tetragonal Fe2RhPd9 [P4/mmm]
functional: PBEsol+DMFT
max. long-lived d moment (PM state): 3.020 Bohr magnetons
maximum instantaneous local moment of a d shell: 3.123 Bohr magnetons

(100) tetragonal YFe2GeP surface [I4mm], t_film = 3.9 Å
functional: PBEsol+DMFT
max. long-lived d moment (PM state): 1.145 Bohr magnetons
maximum instantaneous local moment of a d shell: 1.975 Bohr magnetons
quasiparticle mass enhancement factor m*/mb: 2.709

Mn13Si3 [Pm-3m], Mg substituting for Mn (site 2 of 4), 1 in 26
functional: PBEsol+DMFT
remark: doubtful: the result may owe much to the strain of another method's geometry
max. long-lived d moment (PM state): 2.917 Bohr magnetons
maximum instantaneous local moment of a d shell: 3.239 Bohr magnetons

(110) cubic Sc2IrCo surface [Fm-3m], t_film = 4.4 Å
functional: PBEsol+DMFT
max. long-lived d moment (PM state): 0.602 Bohr magnetons
maximum instantaneous local moment of a d shell: 1.504 Bohr magnetons
quasiparticle mass enhancement factor m*/mb: 1.540

cubic ScMnFe4 [F-43m]
functional: PBEsol+DMFT
max. long-lived d moment (PM state): 3.713 Bohr magnetons
maximum instantaneous local moment of a d shell: 3.837 Bohr magnetons

tetragonal FePtPdNi5 [P4/mmm]
functional: PBEsol+DMFT
max. long-lived d moment (PM state): 2.698 Bohr magnetons
maximum instantaneous local moment of a d shell: 2.881 Bohr magnetons

tetragonal MgRh2Al [P4/mmm]
functional: PBEsol+DMFT
max. long-lived d moment (PM state): 0.044 Bohr magnetons
maximum instantaneous local moment of a d shell: 1.064 Bohr magnetons
quasiparticle mass enhancement factor m*/mb: 1.094

monoclinic Zr2Ti3CrN6 [C2/m], V_Ti× defect (site 1 of 2), periodic cell with 24 atoms
functional: PBEsol+DMFT
max. long-lived d moment (PM state): 2.108 Bohr magnetons
maximum instantaneous local moment of a d shell: 2.567 Bohr magnetons

(110) monoclinic V3Se4 surface [C2/m], t_film = 9.6 Å
functional: PBEsol+DMFT
remark: not the ground state
max. long-lived d moment (PM state): 2.236 Bohr magnetons
maximum instantaneous local moment of a d shell: 2.641 Bohr magnetons

double perovskite Ba2MoNiO6, Mo_Ni× defect, periodic cell with 40 atoms
functional: PBEsol+DMFT
remark: not the ground state
max. long-lived d moment (PM state): 1.867 Bohr magnetons
maximum instantaneous local moment of a d shell: 2.231 Bohr magnetons

HfCrN [P4/nmm], (100) surface, 9.3 Å film
functional: PBEsol+DMFT
max. long-lived d moment (PM state): 1.433 Bohr magnetons
maximum instantaneous local moment of a d shell: 2.540 Bohr magnetons
quasiparticle mass enhancement factor m*/mb: 1.852

cubic TiAl3, Mg_Ti defect, on 1 of 8 sublattice sites
functional: PBEsol+DMFT
max. long-lived d moment (PM state): 0.181 Bohr magnetons
maximum instantaneous local moment of a d shell: 1.668 Bohr magnetons

cubic Mn2RhGa [F-43m], Ga_Mn× defect (next to 4 Mn and 4 Rh), periodic cell with 32 atoms
functional: PBEsol+DMFT
remark: not the ground state
max. long-lived d moment (PM state): 3.489 Bohr magnetons
maximum instantaneous local moment of a d shell: 3.670 Bohr magnetons

hexagonal ZrFe6P4 [P-6m2]
functional: PBEsol+DMFT
max. long-lived d moment (PM state): 0.220 Bohr magnetons
maximum instantaneous local moment of a d shell: 1.681 Bohr magnetons

rhombohedral NiI3 [R-3], two-dimensional structure, 2L
functional: PBEsol+DMFT
max. long-lived d moment (PM state): 0.823 Bohr magnetons
maximum instantaneous local moment of a d shell: 1.287 Bohr magnetons

CaCo2Si2, (100) film, about 10 Å thick
functional: PBEsol+DMFT
max. long-lived d moment (PM state): 0.315 Bohr magnetons
maximum instantaneous local moment of a d shell: 1.365 Bohr magnetons
quasiparticle mass enhancement factor m*/mb: 1.364

tetragonal La2Ni2Sn [P4/mbm]
functional: PBEsol+DMFT
max. long-lived d moment (PM state): 0.072 Bohr magnetons
maximum instantaneous local moment of a d shell: 0.998 Bohr magnetons

cubic CrIrGa2 [Fm-3m], Ru_Ir defect, on 1 of 8 sublattice sites
functional: PBEsol+DMFT
max. long-lived d moment (PM state): 3.104 Bohr magnetons
maximum instantaneous local moment of a d shell: 3.413 Bohr magnetons

MoAlN2 [P3m1], C substituting for N (next to 3 Al and 1 Mo), 25% C
functional: PBEsol+DMFT
max. long-lived d moment (PM state): 0.265 Bohr magnetons
maximum instantaneous local moment of a d shell: 1.822 Bohr magnetons

cubic Cu6InO8 [Fm-3m]
functional: PBEsol+DMFT
max. long-lived d moment (PM state): 0.555 Bohr magnetons
maximum instantaneous local moment of a d shell: 0.902 Bohr magnetons

Ni
functional: PBEsol+DMFT
max. long-lived d moment (PM state): 0.309 Bohr magnetons
maximum instantaneous local moment of a d shell: 1.038 Bohr magnetons

trigonal Ru2Co3Ni5 [P3m1]
functional: PBEsol+DMFT
max. long-lived d moment (PM state): 1.040 Bohr magnetons
maximum instantaneous local moment of a d shell: 1.695 Bohr magnetons

(001) orthorhombic NaCuF3 surface [Pnma], t_film = 5.4 Å
functional: PBEsol+DMFT
max. long-lived d moment (PM state): 0.964 Bohr magnetons
maximum instantaneous local moment of a d shell: 0.986 Bohr magnetons

orthorhombic CdNiF4 [Cmmm]
functional: PBEsol+DMFT
max. long-lived d moment (PM state): 1.938 Bohr magnetons
maximum instantaneous local moment of a d shell: 1.954 Bohr magnetons

Bi2Si3O9 [P63/m], Cr substituting for Bi, 1 in 4
functional: PBEsol+DMFT
max. long-lived d moment (PM state): 2.950 Bohr magnetons
maximum instantaneous local moment of a d shell: 3.074 Bohr magnetons

LaMnOTe2 [C2/m]
functional: PBEsol+DMFT
remark: not the ground state
max. long-lived d moment (PM state): 4.395 Bohr magnetons
maximum instantaneous local moment of a d shell: 4.450 Bohr magnetons

tetragonal Fe2RhNi9 [P4/mmm]
functional: PBEsol+DMFT
max. long-lived d moment (PM state): 2.542 Bohr magnetons
maximum instantaneous local moment of a d shell: 2.759 Bohr magnetons

SrNiPb3 [I4mm]
functional: PBEsol+DMFT
max. long-lived d moment (PM state): 0.039 Bohr magnetons
maximum instantaneous local moment of a d shell: 0.942 Bohr magnetons
quasiparticle mass enhancement factor m*/mb: 1.098

(001) tetragonal WRu2 surface [I41/amd], t_film = 5.9 Å
functional: PBEsol+DMFT
max. long-lived d moment (PM state): 0.172 Bohr magnetons
maximum instantaneous local moment of a d shell: 1.569 Bohr magnetons
quasiparticle mass enhancement factor m*/mb: 1.156

FeCo5 [P-62m], (10-10) surface, 7.4 Å film
functional: PBEsol+DMFT
max. long-lived d moment (PM state): 1.719 Bohr magnetons
maximum instantaneous local moment of a d shell: 2.352 Bohr magnetons
quasiparticle mass enhancement factor m*/mb: 3.565

Fe12NiCo2Pt [Pmmm]
functional: PBEsol+DMFT
max. long-lived d moment (PM state): 2.161 Bohr magnetons
maximum instantaneous local moment of a d shell: 2.535 Bohr magnetons

monoclinic RuAsSe [P21/c]
functional: PBEsol+DMFT
max. long-lived d moment (PM state): 0.043 Bohr magnetons
maximum instantaneous local moment of a d shell: 1.416 Bohr magnetons